Computed values

CCSD(T)//PBE0-D3(BJ) gives the gas-phase reaction Sc(Me-amd)Cp2 → ScCp2 + Me-amd (Me-amd: N,N'-dimethylacetamidinate) (remark: not checked against measurements; the program warned about an electronic state) a reaction enthalpy ΔrH at T = 298 K of 479.1 kJ/mol. ωB97M-V//ωB97X-D3(BJ) predicts that the gas-phase protolysis WH2Cp2 + HCl → WH2CpCl + CpH (remark: this method missed its lab check on transition metals' reaction enthalpies) has an enthalpy change of the reaction at 298 K of 120.3 kJ/mol, a Gibbs free energy change for the reaction at 100 °C and 1 bar of 98.8 kJ/mol, a Gibbs free energy change for the reaction at 200 °C and 1 bar of 93.2 kJ/mol, a Gibbs free energy change for the reaction at 300 °C and 1 bar of 87.7 kJ/mol and a Gibbs free energy change for the reaction at 400 °C and 1 bar of 82.3 kJ/mol. PW6B95-D3(BJ)//ωB97X-D3(BJ) predicts that the gas-phase reaction MoO2F2 + SiH3N(CH3)2 → MoO2(N(CH3)2)F + SiH3F (remark: not checked against measurements) has an enthalpy change of the reaction at 298 K of -66.6 kJ/mol. PBE0-D3(BJ)//ωB97X-D3(BJ) gives the gas-phase silylation SiH(N(CH3)2)3 + SiH4 → CH3N(CH3)Si(N(CH3)2)(SiH3)N(CH3)CH3 + H2 (remark: not checked against measurements) an enthalpy change of the reaction at 298 K of 11.0 kJ/mol. ωB97M(2)//PBE0-D3(BJ) gives the gas-phase reaction AlMe2(NHtBu) → AlMe2(NH2) + Me2C=CH2 (remark: not checked against measurements) a reaction enthalpy ΔHr at T = 298 K of 59.7 kJ/mol. RPBE//PBE0-D3(BJ) predicts that the gas-phase reaction IrI3 → IrI2 + I (remark: not checked against measurements; a ground state's spin is unsure; spin-orbit coupling is treated only roughly) has a reaction enthalpy ΔrH at T = 298 K of 166.5 kJ/mol. r2SCAN-D4//PBE0-D3(BJ) gives the gas-phase reaction Al(dmap)Cl2 → Al(CH3)Cl2 + CH3N(CH3)CH2CHO (dmap: 1-dimethylamino-2-propoxide) (remark: not checked against measurements) a reaction enthalpy ΔrH at T = 298 K of 299.7 kJ/mol. optB88-vdW//PBE0-D3(BJ) predicts that the gas-phase reaction Ta(CH3)3Cl2 → Ta(CH3)Cl2 + C2H6 (remark: not checked against measurements; a ground state's spin is unsure) has a reaction enthalpy ΔrH at T = 298 K of 177.7 kJ/mol. PBE0-D3(BJ)//ωB97X-D3(BJ) gives the ligand-exchange pathway from NbI5 + AlH3 to NbHI4 + AlH2I in the gas phase (remark: not checked against measurements) an enthalpy change of the reaction at 298 K of -68.8 kJ/mol. CCSD(T)//ωB97X-D3(BJ) predicts that the gas-phase protolysis SnCl4 + HCOOH → Sn(HCOO)Cl3 + HCl has an enthalpy change of the reaction at 298 K of 24.6 kJ/mol. optB88-vdW//PBE0-D3(BJ) predicts that the gas-phase reaction CH3NHCCH → CHCNH + CH3 has a reaction enthalpy ΔrH at T = 298 K of 255.4 kJ/mol. ωB97M-V//ωB97X-D3(BJ) predicts that the silyl-transfer reaction SiH2Cl2 + SiHCl3 → SiHCl2SiCl3 + H2 in the gas phase (remark: not checked against measurements) has an enthalpy change of the reaction at 298 K of 20.3 kJ/mol, a Gibbs free energy change for the reaction at 100 °C and 1 bar of 35.2 kJ/mol, a Gibbs free energy change for the reaction at 200 °C and 1 bar of 39.8 kJ/mol, a Gibbs free energy change for the reaction at 300 °C and 1 bar of 44.2 kJ/mol and a Gibbs free energy change for the reaction at 400 °C and 1 bar of 48.4 kJ/mol.